Compound  Space group  Case  Functional  Remark  Specific surface energy [J/m^2]
ScInS2  R-3m  (11-20) surface, 7.4 Å film  r2SCAN  -  0.63
V2Pd3(001)  Cmcm, orthorhombic  slab thickness = 4.3 Å  MEAM (force field)  -  1.89
Ti2MoSb(110)  P4/mmm, tetragonal  slab thickness = 9.6 Å  r2SCAN+SOC  -  1.33
VCo4Al5(110)  P4/mmm, tetragonal  slab thickness = 7.9 Å  LDA  doubtful: it includes the strain energy of another functional's geometry  2.46
CsBr(10-10)  P63/mmc, hexagonal  slab thickness = 12.9 Å  WC  doubtful: it includes the strain energy of another functional's geometry  0.14
HfCu2(110)  I4/mmm, tetragonal  slab thickness = 6.9 Å  LDA  doubtful: it includes the strain energy of another functional's geometry  1.88
ZrNi5Al4(110)  P4/mmm, tetragonal  slab thickness = 4.1 Å  PET-OMat-S (machine-learned potential)  -  1.49
Zr3RhPd2Al3(10-10)  P-62m, hexagonal  slab thickness = 18.5 Å  HSE06  doubtful: it includes the strain energy of another functional's geometry  2.01
Ca3CrN3(001)  Cmcm, orthorhombic  slab thickness = 5.0 Å  HSE06  doubtful: it includes the strain energy of another functional's geometry  0.86
TiRh2  Pnma  (010) surface, 8.2 Å film  r2SCAN+SOC  doubtful: it includes the strain energy of another functional's geometry  2.37
tetragonal double perovskite Sr2ZnWO6(100)  -  slab thickness = 5.5 Å  HSE06  -  0.86
V11Mo(001)  Immm, orthorhombic  slab thickness = 19.0 Å  PBEsol  -  2.80